[ωB97M-V/SMD//B3LYP-D4 with no outer waters] [In(C2H8N2)3]³⁺ in aqueous solution, octahedral, singlet, ligand bound by 6 amine N; ligand, in any protonation state: ethylenediamine: intrinsic atomic orbital (IAO) charge of the In atom = 1.45 e, mean intrinsic atomic orbital charge per ethylenediamine ligand = 0.52 e, charge of the most positive hydrogen atom in the intrinsic atomic orbital basis = 0.344 e